{"compound": "gas-phase reaction SnH3(NHMe) → SnH3 + NHMe", "method": "a collision-limit estimate on ωB97M-V//PBE0-D3(BJ)", "remark": "not checked against measurements", "log10(k∞,max/s⁻¹) at 200 °C": -12.1, "log10(k∞,max/s⁻¹) at 300 °C": -6.9, "log10(k∞,max/s⁻¹) at 400 °C": -3.2}
{"compound": "CF adsorbate on a substrate-free MoS2 monolayer", "system": "coverage 0.72 per nm², intact", "method": "ωB97M-V//r²SCAN+rVV10", "remark": "not checked against measurements", "adsorption energy (negative if bound) [eV]": 0.00}
{"compound": "gas-phase reaction CoCp(CO) + C6H5OH → CoH(OC6H5)Cp(CO)", "system": "second reactant: a molecular model of a phenolic hydroxyl; surface modeled: an oxidised carbon mask, or a resist", "method": "ωB97X-D3(BJ)", "Hirshfeld charge of Co in the first reactant [e]": 0.15, "R_H–O (reacting bond in reactant 2) [angstrom]": 0.96, "Mayer bond order of the reacting H-O bond in the second reactant": 0.96}
{"compound": "the aqueous conversion of [Ta(SO3)(OH)3(H2O)] (distorted octahedral, singlet, ligand bound by 2 O) to [Ta(HSO3)(OH)4(H2O)] (octahedral, singlet, ligand bound by 1 O, protonated at O)", "system": "balanced by liquid water; ligand, in any protonation state: sulfite", "method": "r²SCAN-D4/SMD//B3LYP-D4 with no outer waters", "remark": "not checked against measurements", "ΔG°(25 °C) [kJ/mol]": 14.7}
{"compound": "quartz (SiO2)", "space_group": "P3221", "system": "interstitial C, charge +1, spin 1/2, about C1 symmetry, nucleus: O with 2 Si at 1.58 to 1.63 Å, 3.67 Å from the atom with the most spin", "method": "PBEsol on HSE06 geometries", "remark": "a lower, rearranged state exists", "isotropic hyperfine parameter a for ¹⁷O [MHz]": -13.4, "¹⁷O axial hyperfine parameter b with A∥ = a + 2b [MHz]": -3.70, "¹⁷O quadrupolar coupling constant C_Q [MHz]": -4.48, "spin-up minus spin-down electron count in the atom's Voronoi cell [electrons]": 0.021}
{"compound": "aqueous Si(OH)3-OSi(OH)3 + HF reaction (Si–O cleavage, SiO2 cluster model)", "system": "3 further explicit waters, etchant at 1 mol/L, associative path", "method": "ωB97M-V/SMD//B3LYP-D4", "remark": "this method missed its lab check", "gas-phase electronic contribution to the activation free energy at 25 °C [kJ/mol]": -30.9, "contribution of implicit solvation to the free energy of activation at 25 °C [kJ/mol]": 14.3, "zero-point vibrational energy (ZPVE) contribution to the Gibbs energy of activation at 25 °C [kJ/mol]": 16.1, "thermal enthalpy term ΔH‡_therm of the Gibbs energy of activation at 25 °C [kJ/mol]": -5.8, "entropy correction (-TΔS) to the Gibbs activation energy at 25 °C [kJ/mol]": 64.7}
{"compound": "vacuum-separated Hf0.5Zr0.5O2 (110) slab containing 8 cation layers and constructed from the monoclinic structure (space group P21/c)", "system": "Hf and Zr in alternate planes, at +1.5% biaxial strain, bare", "method": "r²SCAN+rVV10", "remark": "not checked against measurements", "average bond length d_avg of O coordinated to 2 metal atoms at the surface with higher E_vac [angstrom]": 1.98, "avg. O Bader charge (bound to 2 cations, higher-E_vac face) [e]": -1.25, "average bond length d_avg of O coordinated to 3 metal atoms at the surface with higher E_vac [angstrom]": 2.12, "avg. O Bader charge (bound to 3 cations, higher-E_vac face) [e]": -1.31}
{"compound": "a-Al2O3 with an OH site density of 7.2 sites/nm²", "system": "reaction OH* + FC6H4NH2 → C6H5FN* + H2O, 1.11 nm² cell, gas at 10 Pa", "method": "transition-state theory on HSE06-D3(BJ)//r²SCAN+rVV10", "remark": "r2SCAN+rVV10 missed its lab check on sticking probabilities; one patch of a glass that a learned potential made; the slab has a lower form", "E_a(from adsorbed state, 250 °C) in the Arrhenius rate law [eV]": 1.43, "log10(k/s⁻¹) from the adsorbed state at 250 °C": -1.4, "log10 of the backward rate constant (s⁻¹) at 250 °C": 7.7, "log10 of the reaction probability at 250 °C": -6.8}
{"compound": "Ni(CH2CHCH2)(CH2CHCH) adsorbed on Ni(111)", "method": "rev-vdW-DF2", "net charge of the adsorbed species by Bader analysis [e]": -0.39, "adsorbate-induced work function change, one adsorbate per 0.85 nm² [eV]": -1.18, "wavenumber of the stiffest harmonic adsorbate mode [1/cm]": 3114}
{"compound": "La3Pd4Ge4 (lanthanum palladium germanide)", "space_group": "Immm", "system": "r2SCAN structure, axes a < b < c", "method": "PBEsol + Boltzmann transport with a constant mean free path", "remark": "the same calculation in r2SCAN missed its lab check; so anisotropic that a polycrystal's value can lie far from the mean", "weak-field ordinary Hall coefficient at 295 K with the magnetic field along the a axis [×10⁻¹⁰ m³/C]": 3.77, "ordinary low-field Hall coefficient R_H for B ∥ b at 295 K (negative for electrons) [×10⁻¹⁰ m³/C]": 1.86, "R_H (ordinary, B → 0, B ∥ c, T = 295 K, negative if electron-like) [×10⁻¹⁰ m³/C]": -0.587, "orientationally averaged weak-field ordinary Hall coefficient at 295 K [×10⁻¹⁰ m³/C]": 1.68}
{"compound": "periodic stack of TiO2 and HfO2 (101) layers sharing one rutile lattice", "system": "1 and 1 cation planes in turn, stress-free, space group Pc", "method": "HSE06 on r²SCAN+rVV10 geometries", "remark": "not checked against measurements", "theoretical band gap [eV]": 4.10}
{"compound": "wz-ZnO with a cation-site Ca concentration of 41.7%", "system": "stress-free, one quasi-random Zn28Ca20O48 cell, single domain", "method": "DFT (LDA)", "remark": "the same calculation in r2SCAN+rVV10 missed its lab check", "substrate-clamped piezoelectric response d33,f along c [pm/V]": 25.52}
{"compound": "the reaction CH2CNCH2* → CH2CN* + CH2* on Cu(111)", "method": "r²SCAN+rVV10//rev-vdW-DF2", "remark": "the same calculation in rev-vdW-DF2 missed its lab check", "barrier height from the adsorbed reactant to the transition state [eV]": 1.44}
{"compound": "isolated neutral Co–Pb atom pair", "system": "lowest electronic state found", "method": "scalar-relativistic r²SCAN", "splitting between the two lowest-energy electron configurations found (R = 1.3 Å) [eV]": 0.47, "splitting between the two lowest-energy electron configurations found (R = 1.4 Å) [eV]": 0.04, "splitting between the two lowest-energy electron configurations found (R = 1.5 Å) [eV]": 0.28, "splitting between the two lowest-energy electron configurations found (R = 1.8 Å) [eV]": 0.67, "splitting between the two lowest-energy electron configurations found (R = 2 Å) [eV]": 0.63, "splitting between the two lowest-energy electron configurations found (R = 2.2 Å) [eV]": 0.44}
{"compound": "initially clean (100) surface of MgO after 2.8 O per nm² have each been replaced by 2 Cl", "system": "removal of one surface atom as MgCl2(g), 1.41 nm² cell", "method": "HSE06//r²SCAN+rVV10", "remark": "not checked against measurements; a rebuilt layer, which a real surface needn't reach; an upper bound", "E_removal (easiest site found, any ligands from the surface) [eV]": 1.90}
{"compound": "step in which adsorbed (CH3)2NNH2 and adsorbed O react to give adsorbed CH3N(CH2)NH2 and adsorbed OH on Mo(110)", "method": "optB88-vdW//rev-vdW-DF2", "remark": "the same calculation in rev-vdW-DF2 missed its lab check", "transition-state energy relative to the separately adsorbed reactants [eV]": 1.40}